Within DFT-r2SCAN, Fe2Al3 [C2/m] is found to have a density of 4.88 g/cm³, an energy above competing phases of 60 meV/atom, a cohesive energy of 4.21 eV/atom and a states at Fermi level of 0.49 per eV per atom.

Bi2S [P-3m1] was studied in r²SCAN+rVV10, where its density equals 8.28 g/cm³, its energy above competing phases equals 49 meV/atom, its cohesive energy equals 2.93 eV/atom and its states at Fermi level equals 0.10 per eV per atom.

Within DFT-r2SCAN, Zr2TiN4 [P2/m] is found to have a density of 5.46 g/cm³, a cohesive energy of 6.49 eV/atom and a states at Fermi level of 0.183 per eV per atom.

Ti2Ge [P4/nmm] was studied in DFT-r2SCAN, where its density equals 5.70 g/cm³, its energy above competing phases equals 25 meV/atom, its cohesive energy equals 5.06 eV/atom and its states at Fermi level equals 0.66 per eV per atom.

Within DFT-r2SCAN, Al3BC3 [P6_3/mmc] is found to have a density of 2.67 g/cm³, an energy above competing phases of 6 meV/atom and a cohesive energy of 5.90 eV/atom. As measured, Al3BC3 (phase not stated) has a density of 2.58 g/cm³ (ceramic).

LaIrSi [P213] (no spin) was studied in DFT-r2SCAN, where its density equals 9.05 g/cm³, its cohesive energy equals 6.34 eV/atom and its states at Fermi level equals 0.30 per eV per atom.

AlAs [Pbca] was studied in r²SCAN+rVV10, where its density equals 3.56 g/cm³, its energy above competing phases equals 82 meV/atom and its cohesive energy equals 3.93 eV/atom. Experiment gives AlAs (F-43m) a density of 3.729 g/cm³ (300 K) and a cohesive energy of 178 kcal/mol (four-coordinate structure).

SrCaYRuO6 [Pc] was studied in DFT-r2SCAN, where its density equals 5.20 g/cm³, its energy above competing phases equals 17 meV/atom and its cohesive energy equals 5.86 eV/atom.

Within r²SCAN+rVV10, Cs2MgP2S6 [P2_1/c] is found to have a density of 3.05 g/cm³, an energy above competing phases of -57 meV/atom and a cohesive energy of 3.73 eV/atom.

Cu2ReBr6 [P-3] was studied in r²SCAN+rVV10, where its density equals 5.76 g/cm³, its energy above competing phases equals 59 meV/atom and its cohesive energy equals 3.16 eV/atom.

Within r²SCAN+rVV10, Sc(O2)(OH)·3H2O [Cm] is found to have a density of 2.15 g/cm³, an energy above competing phases of 115 meV/atom and a cohesive energy of 4.07 eV/atom.

Na2LiAgO2 [Ibam] was studied in DFT-r2SCAN, where its density equals 4.06 g/cm³, its energy above competing phases equals 85 meV/atom and its cohesive energy equals 3.26 eV/atom.

Within DFT-r2SCAN, Fe6GeTe3 [P6_3/m] is found to have a density of 7.09 g/cm³, an energy above competing phases of 129 meV/atom, a cohesive energy of 3.85 eV/atom and a states at Fermi level of 0.41 per eV per atom.

Within DFT-r2SCAN, Eu4Hf13N21 [C2/m] is found to have a density of 10.97 g/cm³, an energy above competing phases of 21 meV/atom, a cohesive energy of 6.85 eV/atom and a states at Fermi level of 0.34 per eV per atom.

Ba2MgO3 [C2/c] was studied in r²SCAN+rVV10, where its density equals 5.50 g/cm³, its energy above competing phases equals 34 meV/atom and its cohesive energy equals 5.32 eV/atom.

Hf3Te [P4/nmm] was studied in r²SCAN+rVV10, where its density equals 11.56 g/cm³, its cohesive energy equals 6.03 eV/atom and its states at Fermi level equals 0.857 per eV per atom.

Within DFT-r2SCAN, TiO2 [Pbcn] is found to have a density of 4.30 g/cm³, an energy above competing phases of 53 meV/atom and a cohesive energy of 6.73 eV/atom. Experimentally, TiO2 (phase not stated) has a density of 4.17 g/cm³. Experimentally, TiO2 (rutile, P42/mnm) has a cohesive energy of 458 kcal/mol.

Zr2CdB3 [P-3m1] was studied in DFT-r2SCAN, where its density equals 6.85 g/cm³, its energy above competing phases equals 13 meV/atom, its cohesive energy equals 5.99 eV/atom and its states at Fermi level equals 0.17 per eV per atom.

Fe6Sn2N [I4/mmm] was studied in DFT-r2SCAN, where its density equals 8.43 g/cm³, its cohesive energy equals 4.27 eV/atom and its states at Fermi level equals 0.505 per eV per atom.

Within DFT-r2SCAN, MgZnBe2Te4 [I-4] is found to have a density of 4.82 g/cm³, an energy above competing phases of 30 meV/atom and a cohesive energy of 3.09 eV/atom.

Li3Ca2PN4 [P2_1] was studied in DFT-r2SCAN, where its density equals 2.75 g/cm³ and its cohesive energy equals 4.20 eV/atom.

Within DFT-r2SCAN, Ba10CuB5N12 [P4_2/mnm] is found to have a density of 4.94 g/cm³, an energy above competing phases of 18 meV/atom and a cohesive energy of 5.10 eV/atom.

Within rev-vdW-DF2, La6GaTe5 [P-3m1] is found to have a density of 6.45 g/cm³, an energy above competing phases of 45 meV/atom and a states at Fermi level of 0.87 per eV per atom.

TaV2O6 [P4_2/mnm] was studied in DFT-r2SCAN, where its density equals 6.64 g/cm³, its energy above competing phases equals 8 meV/atom, its cohesive energy equals 6.65 eV/atom and its states at Fermi level equals 0.33 per eV per atom.

Pd2PtB [C222_1] was studied in DFT-r2SCAN, where its density equals 12.96 g/cm³, its energy above competing phases equals 5 meV/atom, its cohesive energy equals 5.28 eV/atom and its states at Fermi level equals 0.33 per eV per atom.

Within rev-vdW-DF2, ZnSb2F8 [C2/m] is found to have a density of 4.73 g/cm³ and an energy above competing phases of 19 meV/atom.

LuCo2Si2 [I4/mmm] was studied in DFT-r2SCAN, where its density equals 8.33 g/cm³, its energy above competing phases equals -88 meV/atom, its cohesive energy equals 5.35 eV/atom and its states at Fermi level equals 0.39 per eV per atom.

Ta4W3As2 [I4/mmm] was studied in DFT-r2SCAN, where its density equals 15.37 g/cm³, its energy above competing phases equals 92 meV/atom, its cohesive energy equals 7.10 eV/atom and its states at Fermi level equals 0.35 per eV per atom.

Ca2LaBi2OSe5 [P3m1] was studied in r²SCAN+rVV10, where its density equals 6.04 g/cm³, its energy above competing phases equals 149 meV/atom, its cohesive energy equals 4.37 eV/atom and its states at Fermi level equals 0.42 per eV per atom.

Within DFT-r2SCAN, ordered CaHf0.75Ti0.25O3 [R-3] is found to have a density of 5.91 g/cm³, an energy above competing phases of 40 meV/atom and a cohesive energy of 6.87 eV/atom.

AlAsO4 [P2_1/c] was studied in r²SCAN+rVV10, where its density equals 5.15 g/cm³, its energy above competing phases equals -98 meV/atom and its cohesive energy equals 5.27 eV/atom. In the lab, AlAsO4 (alarsite, P3121) shows a density of 3.32 g/cm³.

Mg8Hg2AlMoTe12 [P1] was studied in r²SCAN+rVV10, where its density equals 4.68 g/cm³, its energy above competing phases equals 150 meV/atom and its cohesive energy equals 2.97 eV/atom.